Compound, Symmetry, Method, Remark, Energy of mixing from Ga4AlP4Sb and Ga4AlN4Sb in the Imm2 structure [meV/atom]
AlGa4PN3Sb, No. 8, DFT-r2SCAN, doubtful: the cell and its end members may not have kept one structure, 95.30
Ga4AlP2N2Sb, Imm2, DFT-HSE06, doubtful: the cell and its end members may not have kept one structure, 79.69